Computed values

MgCo2Pd9 [I4/mmm] / PET-OMat-S (machine-learned potential) (remark: without LO-TO splitting) / highest-frequency Γ mode without LO–TO splitting: 266 1/cm